Simulation summary

Y3In (P4/mmm, no. 123)
functional: DFT-PBEsol
resistivity times mean free path, ρλ (mean over directions): 15.82 10⁻¹⁶ Ω m²
resistivity times mean free path, ρλ (in the basal plane): 16.95 10⁻¹⁶ Ω m²
Poisson's ratio (Hill average): 0.274
longitudinal speed of sound in a polycrystal: 3.871 km/s
transverse speed of sound in a polycrystal: 2.160 km/s
elastic Debye temperature: 234.1 K

MgFePt2 (P4/mmm, no. 123)
functional: rVV10
lowest optical phonon at the zone centre (negative if imaginary): 76.65 cm⁻¹

CdHg2S2Se (Cmc2_1, no. 36)
functional: PET-OMAD-S (machine-learned potential)
remark: without LO-TO splitting
highest zone-center phonon: 281 cm⁻¹

Cd3HgTl4Cl4 (I-42m, no. 121)
functional: DFT-HSE06
formation energy: -0.6 eV per atom